When TaBaNO2 (P4mm, No. 99) is calculated with PBEsol (remark: doubtful), the average high-frequency dielectric constant is 6.375 and the isotropically averaged refractive index n(λ → ∞) is 2.525.

We ran r2SCAN+D3(BJ) on Al3GaP4 (P3m1, No. 156) and found that its average high-frequency dielectric constant is 7.864, its isotropically averaged refractive index n(λ → ∞) is 2.804 and its optical anisotropy Δn (n_e − n_o) is 0.045.

When Ac2Ba2O4IBr (Amm2, No. 38) is calculated with r2SCAN, the average high-frequency dielectric constant is 3.776 and the isotropically averaged refractive index n(λ → ∞) is 1.943.

We ran PBEsol on AlGa2In2P5 (Imm2, No. 44) (remark: doubtful) and found that its average high-frequency dielectric constant is 10.42, its average κ_L at 300 K is 24.64 W/mK, its lattice thermal conductivity (κ_xx + κ_yy + κ_zz)/3 at 300 K with one isotope per element is 24.91 W/mK and its isotropically averaged refractive index n(λ → ∞) is 3.228.

We ran PBEsol on InBi2Te3SeCl (Cm, No. 8) (remark: doubtful) and found that its average high-frequency dielectric constant is 17.44 and its isotropically averaged refractive index n(λ → ∞) is 4.176.

When Ta2AgLiS6 (R3, No. 146) is calculated with r2SCAN (remark: doubtful), the average high-frequency dielectric constant is 12.37 and the isotropically averaged refractive index n(λ → ∞) is 3.517.

We ran PBEsol on CdBeGeS4 (I-4, No. 82) and found that its average high-frequency dielectric constant is 6.482, its isotropically averaged refractive index n(λ → ∞) is 2.546 and its optical anisotropy Δn (n_e − n_o) is -0.026.

We ran r2SCAN+D3(BJ) on Sr2K2AsPO8 (Amm2) (on the lattice of Sr2Ag2AsPO8) and found that its average high-frequency dielectric constant is 2.723 and its isotropically averaged refractive index n(λ → ∞) is 1.650.

We ran PBEsol on Cs2K2BeSb2 (R-3m) (remark: doubtful) and found that its average high-frequency dielectric constant is 5.102, its average κ_L at 300 K is 0.477 W/mK, its in-plane (⊥ c) lattice thermal conductivity at 300 K is 0.483 W/mK, its κ_L,c(300 K) is 0.464 W/mK, its lattice thermal conductivity (κ_xx + κ_yy + κ_zz)/3 at 300 K with one isotope per element is 0.477 W/mK and its isotropically averaged refractive index n(λ → ∞) is 2.259.

When Sr3Y4O9 (R3) is calculated with GAM, the average high-frequency dielectric constant is 3.814, the isotropically averaged refractive index n(λ → ∞) is 1.953 and the optical anisotropy Δn (n_e − n_o) is 0.016.

We ran r2SCAN on AgBa4NaC2O10 (I-42m, No. 121) (at a pressure of 12 GPa) and found that its average high-frequency dielectric constant is 3.675, its isotropically averaged refractive index n(λ → ∞) is 1.917 and its optical anisotropy Δn (n_e − n_o) is -0.057.

When BaLi2Te2 (I4/mmm, No. 139) is calculated with PBEsol (remark: doubtful), the average high-frequency dielectric constant is 6.959 and the isotropically averaged refractive index n(λ → ∞) is 2.638.

When TiHfGe2O8 (I-4, No. 82) is calculated with r2SCAN+D3(BJ)-ATM, the average high-frequency dielectric constant is 5.166, the isotropically averaged refractive index n(λ → ∞) is 2.273 and the optical anisotropy Δn (n_e − n_o) is -0.092.

We ran r2SCAN+D3(BJ) on SbAsOS2 (Cmc21, No. 36) (remark: doubtful) and found that its average high-frequency dielectric constant is 9.855 and its isotropically averaged refractive index n(λ → ∞) is 3.139.

When GaAl3C2O2 (Fmm2, No. 42) (ε_[010] = -0.8%, uniaxial) is calculated with AM05 (remark: doubtful), the average high-frequency dielectric constant is 5.729 and the isotropically averaged refractive index n(λ → ∞) is 2.393.

We ran r2SCAN+D3(BJ)-ATM on Be2Zn3S4Se (I-4m2) (+3.6% shear strain between [100] and [001]) and found that its average high-frequency dielectric constant is 5.380 and its isotropically averaged refractive index n(λ → ∞) is 2.319.

When Li2SiF6 (P-31m, No. 162) (lattice parameters set to Li2TiF6 values) is calculated with r2SCAN, the average high-frequency dielectric constant is 1.940, the isotropically averaged refractive index n(λ → ∞) is 1.393 and the optical anisotropy Δn (n_e − n_o) is 0.005.

We ran r2SCAN+D3(BJ) on GeN (Pnnm, No. 58) and found that its average high-frequency dielectric constant is 5.984 and its isotropically averaged refractive index n(λ → ∞) is 2.446.

When SrCO3 (R3m, No. 160) is calculated with LDA, the average high-frequency dielectric constant is 2.898, the isotropically averaged refractive index n(λ → ∞) is 1.702 and the optical anisotropy Δn (n_e − n_o) is -0.207. Experimentally, SrCO3 (aragonite type, Pnma) has a refractive index of 1.62 (average over the principal directions). Experimentally, SrCO3 (strontianite, Pnma) has a size of the birefringence of 0.148 (at 589 nm, gamma minus alpha).

When RhAgRbKF6 (F-43m, No. 216) is calculated with r2SCAN, the average high-frequency dielectric constant is 3.151, the isotropically averaged refractive index n(λ → ∞) is 1.775 and the optical anisotropy Δn (n_e − n_o) is 0.000.

We ran PBEsol on CsC4N3 (P-1, No. 2) and found that its average high-frequency dielectric constant is 2.232 and its isotropically averaged refractive index n(λ → ∞) is 1.494.

We ran HLE16 on TaBiO4 (I41/a, No. 88) and found that its average high-frequency dielectric constant is 5.212, its isotropically averaged refractive index n(λ → ∞) is 2.283 and its optical anisotropy Δn (n_e − n_o) is -0.103.

We ran PBEsol on HgRb2GeSe4 (I-42m, No. 121) and found that its average high-frequency dielectric constant is 6.138 and its isotropically averaged refractive index n(λ → ∞) is 2.478.

We ran PBEsol on MgCaSrSe3 (C2/c, No. 15) and found that its average high-frequency dielectric constant is 6.062 and its isotropically averaged refractive index n(λ → ∞) is 2.462.

When RbCa2Cl5 (Immm) is calculated with LDA, the average high-frequency dielectric constant is 2.984, the isotropically averaged refractive index n(λ → ∞) is 1.728 and the lowest optical phonon frequency at Γ (imaginary shown as negative) is 54.29 cm^-1.

When TaGaBa2O6 (Fm-3m, No. 225) is calculated with AK13, the average high-frequency dielectric constant is 4.380, the isotropically averaged refractive index n(λ → ∞) is 2.093 and the optical anisotropy Δn (n_e − n_o) is 0.000.

We ran PBEsol on Nb2S5 (Fdd2, No. 43) (remark: doubtful) and found that its average high-frequency dielectric constant is 9.834 and its isotropically averaged refractive index n(λ → ∞) is 3.136.

When NaLiZnS2 (P3m1) is calculated with r2SCAN, the average high-frequency dielectric constant is 4.345 and the isotropically averaged refractive index n(λ → ∞) is 2.084.

We ran PBEsol on YLi2SbTeSe3 (Pm, No. 6) and found that its average high-frequency dielectric constant is 10.74 and its isotropically averaged refractive index n(λ → ∞) is 3.278.

We ran r2SCAN+D3(BJ) on Na3Bi2SbTe6 (C2/m) and found that its average high-frequency dielectric constant is 12.49 and its isotropically averaged refractive index n(λ → ∞) is 3.534.

When SiTeS (I212121, No. 24) is calculated with PBEsol (remark: doubtful), the average high-frequency dielectric constant is 7.668, the average κ_L at 300 K is 2.263 W/mK, the lattice thermal conductivity (κ_xx + κ_yy + κ_zz)/3 at 300 K with one isotope per element is 2.304 W/mK and the isotropically averaged refractive index n(λ → ∞) is 2.769.

When AgAlS2 (P63/mmc) is calculated with r2SCAN+D3(BJ)-ATM, the average high-frequency dielectric constant is 6.408, the isotropically averaged refractive index n(λ → ∞) is 2.531 and the optical anisotropy Δn (n_e − n_o) is 0.246. When AgAlS2 (chalcopyrite, I-42d) is measured, the refractive index is 2.3.